According to PBEsol+D3(BJ), a rhombohedral antimony(11-20) slab (t_film = 8.8 Å) has a calculated bandgap of 0.00 eV. In the lab, bulk Sb (amorphous) shows a band gap of 0.1 eV.
At the HSE06 level, neutral antisite Se on the Ge sublattice (Se(Ge)) in a sheet of GeSSe (with -1% equibiaxial in-plane strain applied to a 36-atom cell) (remark: doubtful) shows an IP of 6.17 eV.
According to PBE+D3(BJ), monoclinic ordered In0.25Ga0.75Se in Cm, no. 8 has an E_f of -0.52 eV per atom.
According to RPBE, a MnP-type platinum silicide(001) slab (t_film = 6.0 Å) has a vacuum work function of 4.65 eV. Experiment gives PtSi (Pnma) a work function of 4.97 eV.